Computed values

According to DD-r²SCANH, a neutral missing tellurium atom in tetragonal Tl2ZnSiTe4 (space group I-42m) (periodic cell with 32 atoms) has a calculated largest gap near EF of 1.170 eV and a calculated E_LUMO − E_HOMO of 1.170 eV.

According to r²SCAN, W substituting for Nb (site 3 of 3) in a sheet of Nb3ReSe8 (1 in 9) has a N(E) within ~0.4 eV of EF of 0.338 states/eV per atom, a spin polarization near EF of 8.17 %, a net μ_spin per cell of 1.03 μB and a maximum site-projected spin moment of 0.368 μB.

According to optB88-vdW, orthorhombic Sc3Au3Zn2Sn (space group Amm2) (remark: doubtful: it includes the strain energy of another functional's geometry) has a mixing enthalpy with respect to P-62m ScAuSn and P-62m ScAuZn of -34.54 meV per atom.

According to PBEsol+DMFT, a neutral missing oxygen atom (next to 2 Rh and 1 Te) in monoclinic MnRh2TeO8 (space group P2/m) (periodic cell with 24 atoms) has a largest long-lived d-shell local moment in the paramagnetic state of 2.965 μB and a largest instantaneous d-electron local moment of 3.144 μB.

At the PBEsol+D3(BJ) level, N substituting for O (site 4 of 4) in Mg3Zn4O7 (space group Imm2) (1 in 14) shows a net μ_spin per cell of 1 μB and a maximum site-projected spin moment of 0.601 μB.

At the PET-OMAD-S+D3(BJ) (machine-learned potential) level, orthorhombic In6Al2Sb5PAs2 (space group Imm2) shows a K0 of 53 GPa.

According to MACE-MPA-0 (machine-learned potential), trigonal Sc2In3AlN6 (space group P31m) has a K0 of 122 GPa.

According to LDA, neutral hydrogen at an interstitial site in cubic CrMnFeGa (space group F-43m) (32-atom supercell, referenced to the pure elements) (remark: doubtful: it includes the strain energy of another functional's geometry) has a ΔEf of 0.2 eV.

According to SCAN+rVV10, nitrogen-site selenium in delta′-Ti2N (1 of 10 replaced) (remark: doubtful: it includes the strain energy of another functional's geometry) has a substitution energy E_sub of 5.2 eV.

At the HSE06 level, tetragonal Ta2Nb2CrN5 (space group I4mm) (remark: not the ground state) shows a maximum site-projected spin moment of 2.727 μB.

At the HSE06+D3(BJ) level, niobium-site bismuth (next to 3 S and 3 Se) in trigonal Nb2Sn2S7Se (space group P3m1) (1 of 6 replaced) shows a N(E) within ~0.4 eV of EF of 0.259 states/eV per atom.

At the SOGGA level, lithium-site zinc (next to 1 As, 3 Li and 2 Sb) in orthorhombic Cs2Li4AsSb (space group Pmm2) (1 of 16 replaced) (remark: doubtful) shows a substitution energy E_sub of 1.1 eV.

At the LDA level, selenium-site bromine in tetragonal Cd4SSe2Te (space group I-42m) (1 of 8 replaced) (remark: doubtful: it includes the strain energy of another functional's geometry) shows a substitution energy E_sub of 0.2 eV.

According to r²SCAN, the (11-20) facet of rhombohedral Cr2GaC (space group R-3m) (4.3 Å slab) (remark: doubtful: it includes the strain energy of another functional's geometry) has an E_surf of 2.2 J/m2.

At the r²SCAN level, rhodium-site ruthenium (next to 12 Rh) in cubic TaRh7 (space group Fm-3m) (1 of 28 replaced) shows a substitution energy E_sub of -0.1 eV.

At the DD-PBE0 level, a neutral missing chlorine atom in trigonal SbTeCl (space group P3m1) (periodic cell with 27 atoms) shows a net μ_spin per cell of 1 μB and a maximum site-projected spin moment of 0.119 μB.

According to r²SCAN, rhombohedral Cd4AlGa3Bi4Te4 (space group R3m) has a ρ of 6.282 g/cm^3, a mean nearest-neighbour distance of 2.740 Å, a lattice parameter a of 9.080 Å, a lattice parameter c of 22.57 Å, an average bond length from Ga to its 4 closest atoms of 2.742 Å and an average bond length from Al to its 4 closest atoms of 2.739 Å.

At the r²SCAN level, the (1 0 1) facet of tetragonal Ti2Ge (space group I4/mcm) (11.7 Å slab) shows a N(E) within ~0.2 eV of EF of 0.657 states/eV per atom.

At the TM level, a neutral chromium-on-manganese antisite in rhombohedral Mn2Cr3GaS8 (space group R-3m) (periodic cell with 28 atoms) shows a net μ_spin per cell of 1.001 μB and a maximum site-projected spin moment of 4.049 μB.

According to rMS-RPBEl, the (110) surface of MoMnFeAl (space group F-43m) (8.2 Å film) has a net magnetization of 0.5 μB/atom.

According to MACE-MPA-0 (machine-learned potential), zinc-site aluminum in monoclinic CsRb3Zn2Sn2 (space group Pm) (1 of 8 replaced) (remark: doubtful: it relaxed to a cell whose proportions differ from the given one's by over 8%) has a substitution energy E_sub of 0.3 eV.

According to HSE06, trigonal MgSc2SnO6 (space group P-3m1) has a lattice parameter a of 3.345 Å, a lattice parameter c of 12.73 Å, a ρ of 4.426 g/cm^3, a mean nearest-neighbour distance of 2.006 Å and a minimum atomic pair distance r_min of 1.874 Å.

At the HSE06 level, the (11-20) facet of rhombohedral Sc2In3N5 (space group R3m) (5.2 Å slab) shows a calculated lowest direct bandgap of 1.603 eV.

At the PBEsol level, lithium-site nickel in tetragonal FrLiWO4 (space group I-4) (1 of 4 replaced) (remark: doubtful: the cell isn't fully relaxed) shows a net μ_spin per cell of 1 μB and a maximum site-projected spin moment of 0.884 μB.